Calculated properties

DFT-HSE06 gives Li6Y(BO3)3 [P21/c] a calculated band gap of 6.59 eV.